DFT results

Q: What does r2SCAN give for Ba2EuNbO6 [#12]?
A: The maximum atomic magnetic moment μ_max is 5.92 μB, the spontaneous magnetization is 0.45 T and the lowest energy among non-FM spin configurations, referenced to FM is 1 meV per magnetic atom.